Computed values

According to rev-vdW-DF2//r²SCAN+rVV10, the reaction SiH2* → SiH* + H* (decomposition of an adsorbed fragment; the group's H moves to a surface Si atom that is bonded to its site) bridging neighbouring atoms of two dimers in one row (Si and Si) on otherwise clean 2×1-reconstructed Si(001) under an in-plane strain of −1.5% (2.29 nm² simulation cell) (remark: r2SCAN+rVV10 missed its lab check on barriers; a spin crossing wasn't calculated; a state with two lone dangling bonds may have a lower, spin-polarized form) has an E<sub>a</sub> of 0.77 eV.

At the r²SCAN+rVV10 level, the reaction PH3 → PH2* + H* (with the H going to the surface's O, opening one of the surface's Si-O bonds) on amorphous SiO<sub>2</sub> surface with an OH density of 4.1 nm⁻² (1.45 nm² periodic slab model) (remark: this method missed its lab check on barriers; one patch of a glass that a learned potential made; the slab has a lower form) shows an activation barrier relative to the adsorbed state of 2.40 eV and a TS energy relative to separated reactants of 1.92 eV.